revTPSS predicts that a neutral interstitial hydrogen atom (H_{i}) in W (Im-3m) (32-atom cell, from the pure elements) (remark: doubtful: it includes the strain energy of another functional's geometry) has a defect formation energy of 0.9 eV. PBE predicts that the (010) facet of MnP-type PdSi (Pnma) (6.9 Å film) has a surface energy per unit area of 1.3 J/m². PBE gives tellurium at the sulfur position (Te_{S}) in ordered ZnS0.5Se0.5 (P-4m2) (1 in 8) a ΔE_sub of 0.9 eV. rev-vdW-DF2 predicts that a neutral molybdenum vacancy (V_{Mo}) in MoTiSe2Te2 (P-6m2) (24-atom cell) has an electronic density of states near the Fermi level (within about 0.4 eV) of 0.881 states/eV per atom. MACE-MPA-0 (machine-learned potential) predicts that ordered Hf0.5Ti0.5Si3O8 (C2) has a bulk modulus K of 18 GPa. PBE gives NiCoFe (P3m1) an electronic density of states near the Fermi level (within about 0.4 eV) of 1.208 states/eV per atom, a degree of spin polarisation around EF of -48.54 % and a maximum site-projected spin moment of 2.411 μ_B. RPBE+D3 gives the (10-10) facet of wurtzite ZnTe (7.5 Å film) a conduction band minimum below the vacuum level of 3.3 eV. When ZnTe (F-43m) is measured, the electron affinity is 3.5 eV (300 K). PBE+D3(BJ) predicts that ordered Ge2Sn0.5Si0.5N4 (Pm) has a CBM effective mass of 0.25 m0. PBEsol gives manganese at the osmium position (Mn_{Os}) in RuB2-type OsB2 (1 in 8) a ΔE_sub of -0.8 eV. PET-OMAD-S (machine-learned potential) gives Al6P2Sb3As (Cm) a bulk modulus K of 62 GPa. PBE predicts that ordered Sc0.5In0.5N (R-3m) (remark: doubtful: it includes the strain energy of another functional's geometry) has an E_f of -0.8 eV atom⁻¹. PBEsol gives the (11-20) facet of Si3C (P3m1) (6.8 Å film) (remark: doubtful: it includes the strain energy of another functional's geometry) a surface energy per unit area of 0.8 J/m². optB88-vdW predicts that ordered W0.5Mo0.5Te2 (P-6m2) has a theoretical max. energy gap near EF of 0.745 eV and a theoretical ε(lowest unoccupied) − ε(highest occupied) of 0.745 eV. PBE gives PbTiSrBaO6 (Pmm2) a static εr of 42. PBE predicts that manganese on a lattice site (Mn_{Ag}) in 3C-Ag (1 in 27) (remark: doubtful) has an electronic density of states near the Fermi level (within about 0.4 eV) of 0.301 states/eV per atom. PBEsol gives the (001) facet of δ-TiN (10.5 Å film) a surface energy per unit area of 1.5 J/m². PBEsol predicts that the (010) facet of SnCa2O4 (Pbam) (14.5 Å film) has an E_vac − E_VBM of 5.1 eV. LDA gives the (010) facet of Al3CoTaTi (Amm2) (3.8 Å film) an electron work function of 3.8 eV. HSEsol predicts that boron at the silicon position (B_{Si}) (site 2 of 2) in SnSi2N4 (P21/m) (1 in 8) has a theoretical max. energy gap near EF of 2.600 eV, a theoretical ε(lowest unoccupied) − ε(highest occupied) of 0.000 eV, a net spin magnetization integrated over the cell of 1 μ_B and a maximum site-projected spin moment of 0.319 μ_B. PET-OMat-S (machine-learned potential) predicts that CrTiN2 (P4/mmm) has an E_f of -1.1 eV atom⁻¹. HSE06 predicts that SnPbCs2Br5Cl (Amm2) (remark: doubtful: it includes the strain energy of another functional's geometry) has an energy of mixing ΔE_mix (reference states: Cs2PbSnBr6 and Cs2PbSnCl6, both in space group P4/mmm) of 0.015 meV atom⁻¹. r2SCAN predicts that the (110) facet of NiPdFeMn (P4mm) (3.8 Å film) has an electronic density of states near the Fermi level (within about 0.2 eV) of 0.736 states/eV per atom, a degree of spin polarisation around EF of -59.01 % and a maximum site-projected spin moment of 4.108 μ_B. PBEsol predicts that the (100) facet of AgCo3 (Pmmn) (4.1 Å film) has an electron work function of 4.9 eV. r2SCAN predicts that a neutral aluminum vacancy (V_{Al}) (site 1 of 2) in Al2GaBAs4 (Cm) (32-atom cell, from the pure elements) (remark: doubtful) has a defect formation energy of 3.2 eV.